First-principles data

GGA-PBEsol predicts that a nanosheet of InCrS3 (remark: doubtful: this method may have relaxed the cell to another structure than the given one) has an electron affinity (EA) of 5.49 eV.

GGA-PBEsol gives a neutral V vacancy in Zr2Ti2VN5 (R-3m) (40-atom cell, from the pure elements) (remark: doubtful) an energy of formation of 2.18 eV.

GGA-PBEsol gives Ga5N2PAs2 (R3m) a bulk modulus K of 93 GPa.

AM05 gives TaNb2WP4 (Pmm2) (remark: doubtful: the average over energy may be far from the value at the Fermi level itself, and can even change the other way) a D(E) averaged from about 0.4 eV below to about 0.4 eV above E_F of 0.332 states/eV per atom.

HSE12 predicts that Ruddlesden-Popper Ba2SnO4 (100) (I4/mmm) (film thickness 10.4 Å) has a calculated VBM–CBM gap of 3.78 eV.

MACE-MPA-0 (machine-learned potential) gives a neutral vacancy on the titanium sublattice in Ti2ZnSb3 (P-4m2) (pure-element reservoirs, 24-atom supercell) an energy of formation of 1.97 eV.

LDA gives K2OsO2Cl4 (101) (I4/mmm) (film thickness 16.3 Å) (remark: doubtful: it includes the strain energy of another functional's geometry) a specific surface energy of 0.14 J m-2.

r²SCAN gives a substitutional phosphorus impurity at the oxygen site (3-fold site) in Bi12SnO20 (I23) (site fraction 1/20) (remark: doubtful) a maximum local spin moment of 0.577 Bohr magnetons.